{"formula": "L12 Sn3La", "sg": "Pm-3m", "xc": "AM05", "remark": "doubtful", "density of states within about 0.2 eV of the Fermi level [states/eV per atom]": 0.590, "mean Fermi velocity [10⁵ m/s]": 6.235}
{"formula": "CuZn3O4", "sg": "Cm", "xc": "DFT-PBEsol", "density of states within about 0.2 eV of the Fermi level [states/eV per atom]": 0.510}
{"formula": "AgMo2KC2", "sg": "P-6m2", "case": "-1.5% uniaxial strain along [0001]", "xc": "RPBE", "density of states within about 0.2 eV of the Fermi level [states/eV per atom]": 0.633, "energy relative to the unstrained cell [meV/atom]": 1.761, "uniaxial stress, positive in tension [GPa]": -2.400}
{"formula": "ZnPdMg2", "sg": "P4/mmm", "xc": "revPBE", "density of states within about 0.2 eV of the Fermi level [states/eV per atom]": 0.309, "shear modulus (Hill average) [GPa]": 33.57, "Young's modulus (Hill average) [GPa]": 84.71, "elastic constant C11 [GPa]": 80.86, "elastic constant C12 [GPa]": 48.49, "elastic constant C13 [GPa]": 49.08}
{"formula": "SnCuAg2", "sg": "P3m1", "case": "at 20 GPa", "xc": "DFT-PBEsol", "density of states within about 0.2 eV of the Fermi level [states/eV per atom]": 0.286, "mean Fermi velocity [10⁵ m/s]": 9.474}
{"formula": "Sc2TeSe", "sg": "R-3m", "xc": "DFT-PBEsol", "density of states within about 0.2 eV of the Fermi level [states/eV per atom]": 0.558}
{"formula": "FeSc3BC3", "sg": "Cm", "xc": "DFT (LDA)", "density of states within about 0.2 eV of the Fermi level [states/eV per atom]": 0.542, "spin polarisation near the Fermi level [%]": -14.06, "largest spin moment on one atom [μB]": 0.976}
{"formula": "bct In", "xc": "PBE+D3", "density of states within about 0.2 eV of the Fermi level [states/eV per atom]": 0.452, "mean Fermi velocity [10⁵ m/s]": 14.74}
{"formula": "WC", "sg": "P63mc", "case": "-2% biaxial strain in the (0001) plane", "xc": "AM05", "density of states within about 0.2 eV of the Fermi level [states/eV per atom]": 0.420}
{"formula": "VWGe2Si2", "sg": "P4/mmm", "case": "+1% biaxial strain in the (001) plane", "xc": "DFT-PBEsol", "density of states within about 0.2 eV of the Fermi level [states/eV per atom]": 0.352, "energy relative to the unstrained cell [meV/atom]": 3.146, "mean in-plane stress, positive in tension [GPa]": 3.960}
{"formula": "V2WTa", "sg": "Fm-3m", "xc": "DFT-PBE", "density of states within about 0.2 eV of the Fermi level [states/eV per atom]": 1.302, "mean Fermi velocity [10⁵ m/s]": 4.626, "shear modulus (Hill average) [GPa]": 56.47, "Young's modulus (Hill average) [GPa]": 155.7, "elastic constant C11 [GPa]": 313.4, "elastic constant C12 [GPa]": 164.6}
{"formula": "GeSi3C3Sn", "sg": "Pm", "xc": "DFT (LDA)", "density of states within about 0.2 eV of the Fermi level [states/eV per atom]": 0.100}
{"formula": "InMg", "sg": "P4/mmm", "case": "+2% biaxial strain in the (110) plane", "xc": "revTPSS", "density of states within about 0.2 eV of the Fermi level [states/eV per atom]": 0.405, "mean Fermi velocity [10⁵ m/s]": 12.65, "energy relative to the unstrained cell [meV/atom]": 4.755, "mean in-plane stress, positive in tension [GPa]": 1.837}
{"formula": "PdNiSi", "sg": "P-62m", "case": "-1% biaxial strain in the (11-20) plane", "xc": "DFT-PBE", "density of states within about 0.2 eV of the Fermi level [states/eV per atom]": 0.238, "energy relative to the unstrained cell [meV/atom]": 2.041, "mean in-plane stress, positive in tension [GPa]": -2.554}
{"formula": "TiTaAl6", "sg": "Cmmm", "case": "-3% biaxial strain in the (010) plane", "xc": "DFT-PBE", "density of states within about 0.2 eV of the Fermi level [states/eV per atom]": 0.259, "energy relative to the unstrained cell [meV/atom]": 29.28, "mean in-plane stress, positive in tension [GPa]": -10.30}
{"formula": "Mo5W", "sg": "C2/m", "case": "+3% biaxial strain in the (100) plane", "xc": "LAK", "density of states within about 0.2 eV of the Fermi level [states/eV per atom]": 0.503, "energy relative to the unstrained cell [meV/atom]": 37.36, "mean in-plane stress, positive in tension [GPa]": 11.96}